[LAK ΔSCF on r2SCAN geometries] a-InGaZnO (In:Ga:Zn = 1:3:2), Ga atom (with a share of the trapped electrons; neighbours O at 1.81, 1.93 and 1.99 Å; nearest metal Ga at 2.66 Å; 1.48 Å from the defect) at an O vacancy (charge 0; the missing O was bonded to 2 Ga and 1 Zn; nearest metals Ga at 1.5 Å, Ga at 1.5 Å, Zn at 2.0 Å, Ga at 2.9 Å and Zn at 3.5 Å) (remark: not checked against measurements; a learned potential made the glass): ΔBE(Ga 2p) relative to the Ga mean in the defect-free film = -0.02 eV
[r2SCAN-D4/SMD//B3LYP-D4 with no outer waters] aqueous conversion of [Ru(C2H3O2)(OH)3(H2O)2] (octahedral, triplet, ligand bound by 1 carboxyl O) to [Ru(C2H3O2)(OH)3(H2O)2] (octahedral, singlet, ligand bound by 1 carboxyl O), ligand, in any protonation state: acetate (remark: not checked against measurements): ΔG° at 25 °C = 21.5 kJ mol⁻¹
[RPBE//rev-vdW-DF2] HCOOH* → CHOH* + O* on Ir(111) precovered with 7.8 Cl/nm², supercell area of 1.03 nm² (remark: the layer rearranges into a higher form than its reference, and a lower one may exist; the search may have missed a lower arrangement of the layer; it binds differently on the clean surface): transition-state energy relative to that on the clean surface, both referenced to the gas phase = 1.51 eV
[PBEsol ΔSCF on r2SCAN+rVV10 geometries] pristine (0001) facet of β-phase Si₃N₄, Zr atom (bonded to 4 N, and to 3 N of the surface) of intact adsorbed Zr(NEtMe)4, θ = 0.67 nm⁻² (remark: its lab check passed, but had no case like this; the surface is metastable, as it has a lower form; partly dissociated, with a bond stretched by over 18%; its calibration, in a metal, may not carry over; less sure for a transition metal in a compound): BE(Zr 3d5/2) relative to E_vac of the surface prior to adsorption (single-line experimental calibration) = 186.74 eV